Calculated properties

crystal; space group; case; observed; functional; remark; result
tetragonal BaSnSb2; I4/mcm; -; -; r2SCAN+rVV10; -; "density 6.20 g/cm³; energy above competing phases 7 meV/atom; cohesive energy 3.49 eV/atom; states at Fermi level 0.15 per eV per atom"
Ba2ZnO3; C2/c; -; -; HSE06; -; calculated band gap 4.5 eV
WRe3; P-6m2; -; -; r²SCAN; -; "density 20.46 g/cm³; energy above competing phases 175 meV/atom; cohesive energy 7.49 eV/atom; states at Fermi level 0.95 per eV per atom"
RaF2; Fm-3m; -; -; r²SCAN; -; bulk modulus 55 GPa
BaPdSn3; I4mm; -; -; r²SCAN; -; "density 7.29 g/cm³; energy above competing phases -55 meV/atom; cohesive energy 3.86 eV/atom; states at Fermi level 0.35 per eV per atom"
ScAlO3 perovskite; Pnma; -; density = 4.28 g/cm³ (perovskite); r²SCAN; -; "density 4.29 g/cm³; energy above competing phases 15 meV/atom; cohesive energy 6.80 eV/atom"
tetragonal CsCoP; P4/nmm; -; -; r2SCAN+rVV10; -; volume 29 Å³ per atom
tetragonal CH2ON4; P41212; -; -; at 0 K, r2SCAN+rVV10; -; "largest clamped Pockels coefficient r 0.54 pm/V; largest clamped n³r 2.1 pm/V; clamped n³r over the permittivity along the field in the best direction 0.61 pm/V"
monoclinic CaZnSiO4·H2O; Cc; -; -; r2SCAN+rVV10; -; "shear modulus 47 GPa; Young's modulus 121 GPa"
MgGeO3 ilmenite; -; -; -; a photodiode's simulation (drift-diffusion, with HSE06's gap and AMSET on r2SCAN's bands); -; "photodiode bandwidth 9.84 GHz; bandwidth-efficiency product 9.84 GHz; saturation current density 1112.7 A/cm²; quantum efficiency at 193 nm 100 %"
tetragonal LaAuIn2; I4/mmm; -; -; r²SCAN; -; "shear modulus 21 GPa; Young's modulus 57 GPa"
La2MgO4; Cmce; start: r²SCAN, carriers: holes; -; G0W0 from r2SCAN; -; "hole mass by G0W0, in the lightest direction 1.80 mₑ; hole mass by G0W0, in the heaviest direction 7.97 mₑ; assured density-of-states mass of the holes by G0W0 2.64 mₑ; complexity factor of the holes by G0W0 1.3; assured complexity factor of the holes by G0W0 1.2"
tetragonal La2Sc2O; P4/mmm; -; -; r²SCAN; -; volume 24 Å³ per atom
tetragonal Ti4ZnIn3; P4/mmm; non-spin-polarized; -; r²SCAN; -; "density 6.92 g/cm³; cohesive energy 3.66 eV/atom; states at Fermi level 0.711 per eV per atom"
tetragonal ScZnAl2; P4/mmm; -; -; r²SCAN; -; bulk modulus 91 GPa
orthorhombic NbRhP; Pnma; -; superconducting temperature = 4.08 K (C37 (Co2Si type)); anisotropic Eliashberg theory in PBEsol; -; superconducting temperature by anisotropic Eliashberg theory 7.6 K
triclinic Pd13Te2; P-1; (1 1 3) surface plane; -; r²SCAN; -; work function 5.0 eV
monoclinic FeTi2O2(PO4)2; P21/c; -; -; Boltzmann equation in r2SCAN+U; without scattering by spins; "ratio of the best direction's lattice thermal conductivity to the worst's at 300 K by the Boltzmann equation in r2SCAN+U 1.53; lattice thermal conductivity in its worst direction at 300 K by the Boltzmann equation in r2SCAN+U 2.87 W/(m K); mean lattice thermal conductivity at 300 K by the Boltzmann equation in r2SCAN+U 3.68 W/(m K); mean lattice thermal conductivity in r2SCAN+U at 300 K in grains of 50 nm 2.7 W/(m K)"
hexagonal AuScO2; P63/mmc; -; -; r²SCAN; -; lattice thermal conductivity in its best direction at 300 K by the Boltzmann equation in r2SCAN 24.95 W/(m K)
monoclinic WO3; P21/c; -; -; r2SCAN+rVV10; -; magnetic moment 0.0 μB per atom
monoclinic Lu2IrGe2; C2/m; -; -; r²SCAN; -; volume 20 Å³ per atom
ScSbS3; Pnma; temperature: 300; -; Boltzmann equation in r2SCAN+rVV10; -; "mean lattice thermal conductivity at 300 K by the Boltzmann equation in r2SCAN 2.62 W/(m K); lattice thermal conductivity in r2SCAN with dispersion forces at 300 K in the worst direction 1.10 W/(m K); ratio of the best direction's lattice thermal conductivity to the worst's at 300 K by the Boltzmann equation in r2SCAN 4.78; mean width of the phonons, as a share of their frequency, in r2SCAN with dispersion forces at 300 K 2.3 %; share of the lattice thermal conductivity that is tunnelling between modes at 300 K by the Boltzmann equation in r2SCAN 7.90 %"
rhombohedral Y6IrO12; R-3; -; -; Boltzmann equation in r2SCAN; -; "share of the lattice thermal conductivity that is tunnelling between modes at 300 K by the Boltzmann equation in r2SCAN 8.14 %; mean width of the phonons, as a share of their frequency, at 300 K by the Boltzmann equation in r2SCAN 2.05 %"
pyrochlore Dy2Sn2O7; -; -; -; Boltzmann equation in the hybrid HSE06; -; "share of the lattice thermal conductivity that is tunnelling between modes at 300 K by the Boltzmann equation in HSE06 22.88 %; ratio of the best direction's lattice thermal conductivity to the worst's at 300 K by the Boltzmann equation in HSE06 1.00; lattice thermal conductivity in its worst direction at 300 K by the Boltzmann equation in HSE06 2.33 W/(m K); mean width of the phonons, as a share of their frequency, at 300 K by the Boltzmann equation in HSE06 4.41 %; mean lattice thermal conductivity at 300 K by the Boltzmann equation in HSE06 2.33 W/(m K); mean lattice thermal conductivity in HSE06 at 300 K in grains of 20 nm 1.51 W/(m K)"